Calculated properties

Compound & Space group & Case & Method & Remark & Result \\
\hline
gaseous ScCp2Br⁺ & - & doublet, cation of: bromobis(cyclopentadienyl)scandium & ωB97X-D3(BJ) & - & Hirshfeld charge on Sc 0.45 e; least positive Hirshfeld charge on one cyclopentadienyl ligand 0.18 e; most positive Hirshfeld charge on one cyclopentadienyl ligand 0.46 e; Hirshfeld charge on Br -0.10 e; Hirshfeld Nα − Nβ for the Sc atom 0.01; lowest Hirshfeld spin population on one cyclopentadienyl ligand 0.10 \\
reaction Ru(Me-amd)2(CO)2* → Ru(Me-amd)2(CO)* + CO* on Ru(10-15) precovered with 5.9 O per nm² & - & 1.69 nm² cell, Me-amd: N,N'-dimethylacetamidinate & RPBE//rev-vdW-DF2 & the layer rearranges into a higher form than its reference, and a lower one may exist; the search may have missed a lower arrangement of the layer; only an estimate, as no saddle converged; the reactant is unbound in this method, so this means little & intrinsic activation energy of the surface step, from the adsorbed reactant 0.33 eV \\
TiSi₂ & Fddd & C54 structure, axes b < a < c, in uniaxial strain normal to (010), lateral lattice held & r2SCAN meta-GGA & - & volume strain εV in tension at ε = 1.2% 1.2 %; volume strain εV in tension at ε = 3% 3.0 %; volume strain εV in tension at ε = 6% 6.0 %; volume strain εV in tension at ε = 9% 9.0 %; volume strain εV in tension at ε = 12% 12.0 %; volume strain εV in tension at ε = 15% 15.0 % \\
Ge vacancy near the SiO₂/relaxed Si₀.₂₅Ge₀.₇₅(001) interface & - & 6.1 Å into the Si0.25Ge0.75 from interface 2, at a site bonded to 3 Ge + 1 Si, Fermi level at the VBM of Si0.25Ge0.75, against Ge & HISS & one site in one model; not converged with the cell's size; not checked against measurements & formation energy of the defect with charge q = +1 4.02 eV \\